{"compound": "YGaTeO6", "space_group": "P-31c, No. 163", "method": "r2SCAN shifted to the HSE06 gap", "onset of direct absorption at 1 per μm [eV]": 5.63, "calculated onset above band gap [eV]": 0.31, "onset of direct absorption at 10 per μm [eV]": 6.14, "direct absorption at 589 nm [per μm]": 0.00, "efficiency of an ideal solar cell 0.5 μm thick by direct absorption [%]": 0.0}
{"compound": "C7H7Cl2NO2S", "space_group": "P-1, No. 2", "method": "r2SCAN+rVV10 shifted to the HSE06 gap", "onset of direct absorption at 1 per μm [eV]": 4.55, "calculated onset above band gap [eV]": 0.05, "onset of direct absorption at 10 per μm [eV]": 4.61, "direct absorption at 589 nm [per μm]": 0.00, "efficiency of an ideal solar cell 0.5 μm thick by direct absorption [%]": 0.0}
{"compound": "YFeGe2O7", "space_group": "C2/m, No. 12", "method": "r2SCAN+U shifted to the HSE06 gap", "onset of direct absorption at 1 per μm [eV]": 4.21, "calculated onset above band gap [eV]": 0.04, "onset of direct absorption at 10 per μm [eV]": 4.40, "direct absorption at 589 nm [per μm]": 0.00, "efficiency of an ideal solar cell 0.5 μm thick by direct absorption [%]": 0.0}
{"compound": "Cs6Cl5F", "space_group": "C2/m, No. 12", "method": "r2SCAN+rVV10 shifted to the HSE06 gap", "onset of direct absorption at 1 per μm [eV]": 6.32, "calculated onset above band gap [eV]": 0.06, "onset of direct absorption at 10 per μm [eV]": 6.76, "direct absorption at 589 nm [per μm]": 0.00, "efficiency of an ideal solar cell 0.5 μm thick by direct absorption [%]": 0.0}
{"compound": "Li8ThSe6", "space_group": "R-3, No. 148", "method": "r2SCAN shifted to the HSE06 gap", "onset of direct absorption at 1 per μm [eV]": 4.07, "calculated onset above band gap [eV]": 0.21, "onset of direct absorption at 10 per μm [eV]": 4.25, "direct absorption at 589 nm [per μm]": 0.00, "efficiency of an ideal solar cell 0.5 μm thick by direct absorption [%]": 0.0}
{"compound": "CsCeSe2", "space_group": "P63/mmc", "method": "r2SCAN+rVV10 shifted to the HSE06 gap", "onset of direct absorption at 1 per μm [eV]": 2.82, "onset of direct absorption at 10 per μm [eV]": 4.69, "direct absorption at 589 nm [per μm]": 0.00}
{"compound": "HgAu2F8", "space_group": "P4/mcc", "method": "r2SCAN shifted to the HSE06 gap", "onset of direct absorption at 1 per μm [eV]": 4.30, "calculated onset above band gap [eV]": 0.66, "onset of direct absorption at 10 per μm [eV]": 4.80, "direct absorption at 589 nm [per μm]": 0.00, "efficiency of an ideal solar cell 0.5 μm thick by direct absorption [%]": 0.0}
{"compound": "Cs2PbCl3F", "space_group": "Immm, No. 71", "method": "r2SCAN+rVV10 shifted to the HSE06 gap", "onset of direct absorption at 1 per μm [eV]": 3.72, "calculated onset above band gap [eV]": 0.00, "onset of direct absorption at 10 per μm [eV]": 4.53, "direct absorption at 589 nm [per μm]": 0.00, "efficiency of an ideal solar cell 0.5 μm thick by direct absorption [%]": 0.5}
{"compound": "NaAg2AsCl6", "space_group": "R3, No. 146", "method": "r2SCAN+rVV10 shifted to the HSE06 gap", "onset of direct absorption at 1 per μm [eV]": 4.19, "calculated onset above band gap [eV]": 0.08, "onset of direct absorption at 10 per μm [eV]": 4.30, "direct absorption at 589 nm [per μm]": 0.00, "efficiency of an ideal solar cell 0.5 μm thick by direct absorption [%]": 0.0}
{"compound": "Rb2TaSCl5", "space_group": "I4mm, No. 107", "method": "r2SCAN+rVV10 shifted to the HSE06 gap", "onset of direct absorption at 1 per μm [eV]": 3.85, "calculated onset above band gap [eV]": 0.55, "onset of direct absorption at 10 per μm [eV]": 3.93, "direct absorption at 589 nm [per μm]": 0.00, "efficiency of an ideal solar cell 0.5 μm thick by direct absorption [%]": 0.5}
{"compound": "Cs2ZrBr4Cl2", "space_group": "C2/m, No. 12", "method": "r2SCAN+rVV10 shifted to the HSE06 gap", "onset of direct absorption at 1 per μm [eV]": 4.16, "calculated onset above band gap [eV]": 0.19, "onset of direct absorption at 10 per μm [eV]": 4.22, "direct absorption at 589 nm [per μm]": 0.00, "efficiency of an ideal solar cell 0.5 μm thick by direct absorption [%]": 0.0}
{"compound": "TlHg6Se4Br5", "space_group": "I4/m, No. 87", "method": "r2SCAN+rVV10 shifted to the HSE06 gap", "onset of direct absorption at 1 per μm [eV]": 3.12, "calculated onset above band gap [eV]": 0.51, "onset of direct absorption at 10 per μm [eV]": 3.40, "direct absorption at 589 nm [per μm]": 0.00, "efficiency of an ideal solar cell 0.5 μm thick by direct absorption [%]": 3.3}
{"compound": "ordered RbYSe1.5S0.5", "space_group": "P3m1, No. 156", "method": "r2SCAN+rVV10 shifted to the HSE06 gap", "onset of direct absorption at 1 per μm [eV]": 3.61, "calculated onset above band gap [eV]": 0.85, "onset of direct absorption at 10 per μm [eV]": 3.74, "direct absorption at 589 nm [per μm]": 0.00, "efficiency of an ideal solar cell 0.5 μm thick by direct absorption [%]": 0.6}
{"compound": "AgCd2ZnF8", "space_group": "P-1", "method": "r2SCAN shifted to the HSE06 gap", "onset of direct absorption at 1 per μm [eV]": 2.92, "calculated onset above band gap [eV]": 0.05, "onset of direct absorption at 10 per μm [eV]": 3.11, "direct absorption at 589 nm [per μm]": 0.00, "efficiency of an ideal solar cell 0.5 μm thick by direct absorption [%]": 5.4}
{"compound": "C5H4NO3PSn", "space_group": "P2_1/c, No. 14", "method": "r2SCAN+rVV10 shifted to the HSE06 gap", "onset of direct absorption at 1 per μm [eV]": 3.98, "calculated onset above band gap [eV]": 0.09, "onset of direct absorption at 10 per μm [eV]": 5.23, "direct absorption at 589 nm [per μm]": 0.00, "efficiency of an ideal solar cell 0.5 μm thick by direct absorption [%]": 0.0}
{"compound": "CsPO2S", "space_group": "P21/c", "method": "r2SCAN shifted to the HSE06 gap", "onset of direct absorption at 1 per μm [eV]": 5.90, "calculated onset above band gap [eV]": 0.32, "onset of direct absorption at 10 per μm [eV]": 6.28, "direct absorption at 589 nm [per μm]": 0.00, "efficiency of an ideal solar cell 0.5 μm thick by direct absorption [%]": 0.0}